| Compound | Case | Theory | Remark | Electric quadrupole coupling constant C_Q of the O-17 nucleus [MHz] |
|---|---|---|---|---|
| amorphous InGaZnO4 (cooled at 270 K/ps) | O atom (bonded to 1 In and 3 Zn; 2.95 Å from the defect) at an O vacancy holding one H (charge -1; as H on metal; the missing O was bonded to 1 In, 1 Ga and 2 Zn; nearest metals Ga at 1.9 Å, In at 2.2 Å, Zn at 2.2 Å, Zn at 2.7 Å and Zn at 3.6 Å) | HSE06 on r²SCAN geometries | such values missed their lab check; a learned potential made the glass; it may ionize in a larger cell; metals trap two of the electrons, and in HSE06 such forms are almost never as stable as charge +1 | 1.29 |